| crystal | space group | method | volume [Å³/atom] |
|---|---|---|---|
| yttrium lutetium tungsten oxide YLu$_{5}$WO$_{12}$ | P1, triclinic | PET-OMAD-S (machine-learned potential) | 13.0 |